Simulation summary

PBEsol on HSE06 geometries predicts that Zn on Ga's site next to interstitial H in zinc-blende GaP (F-43m) (charge -1, spin 1/2, about Cs symmetry, nucleus: P with 4 Ga at 2.36 to 2.38 Å, 2.38 Å from the atom with the most spin, mean of 2 alike) (remark: this charge is never the stable one; the isotropic part lacks core polarization; in a test radical the isotropic part was over 25% off the all-electron value) has a ³¹P isotropic hyperfine interaction a_iso of 59.2 MHz and a dipolar ³¹P hyperfine coupling T (A∥ = A_iso + 2T) of 9.10 MHz.